First-principles data

Task: estimate the PET-MAD-S 1.6 (machine-learned potential) result for La2S3 (space group R-3c).
Answer: bulk modulus 54 GPa